{"formula": "SiH(CH3)3 on F-precovered Mo(110) (10.7 F/nm²)", "case": "surface cell area 1.12 nm²", "xc": "rev-vdW-DF2", "remark": "the layer rearranges into a higher form than its reference, and a lower one may exist; the layer has a lower arrangement that the search missed", "Bader net charge Q_ads [e]": 0.17, "work-function difference between the surface with and without the adsorbate [eV]": -0.54, "maximum harmonic vibrational wavenumber of the adsorbate [cm-1]": 3053}